Simulation summary

With vdW-DF, we obtain for SnV [P6/mmm, #191] ((10-10) in-plane biaxial strain of -2%) a density of states within about 0.2 eV of the Fermi energy of 0.805 states/eV per atom.

With EV93, we obtain for Ge2Se3 [R-3, #148] a density of states within about 0.2 eV of the Fermi energy of 0.597 states/eV per atom.

With HSE12s, we obtain for Ga2CdZnBa [Imm2, #44] (with the lattice vectors of BaZnInGa2) a density of states within about 0.2 eV of the Fermi energy of 0.374 states/eV per atom.

With DFT (LDA), we obtain for Co3HfB2 [P6/mmm, #191] a density of states within about 0.2 eV of the Fermi energy of 0.495 states/eV per atom.

With DFT-HSE06, we obtain for MnNiY [Pmma, #51] a density of states within about 0.2 eV of the Fermi energy of 0.479 states/eV per atom.

Calculations on TiCu5As [P4/mmm] (on the lattice of TiNi5As) with DFT-r2SCAN yield a density of states within about 0.2 eV of the Fermi energy of 0.597 states/eV per atom.

Calculations on SnGe3S4 [Pmmm, #47] with DFT (LDA) yield a density of states within about 0.2 eV of the Fermi energy of 0.028 states/eV per atom.

With DFT-PBEsol, we obtain for Sc5Ir4Ga [P4/mmm] (on the lattice of Sc5Co4Ga) (remark: doubtful) a density of states within about 0.2 eV of the Fermi energy of 0.213 states/eV per atom.

Calculations on Zn6Fe [Fm-3m, #225] ((111) in-plane biaxial strain of +3%) with EV93 yield a density of states within about 0.2 eV of the Fermi energy of 0.251 states/eV per atom, a near-E_F spin polarization of 44.93 % and a largest local spin magnetic moment μ_spin of 1.725 μ_B.

Calculations on CoAg2Cu [P4/mmm] (on the lattice of CoPt2Cu) with DFT (LDA) yield a density of states within about 0.2 eV of the Fermi energy of 0.964 states/eV per atom, a near-E_F spin polarization of -72.66 % and a largest local spin magnetic moment μ_spin of 1.597 μ_B.

With optPBE-vdW, we obtain for Zn4FeMn [Immm, #71] a density of states within about 0.2 eV of the Fermi energy of 0.549 states/eV per atom, a near-E_F spin polarization of -41.53 % and a largest local spin magnetic moment μ_spin of 3.107 μ_B.

Calculations on WIrCu4 [F-43m] with mBEEF yield a density of states within about 0.2 eV of the Fermi energy of 0.550 states/eV per atom.